First-principles data

In at the Σ9 (111)/(1̄1̄5)[11̄0] ATGB of fcc Cu (Cu substitutional site, 1.4 Å off the boundary plane, 1 solute/1.00 nm²) was studied in r²SCAN (remark: this method missed its lab check), where its solute binding energy relative to a substitutional site in bulk Cu, negative if bound equals -0.40 eV.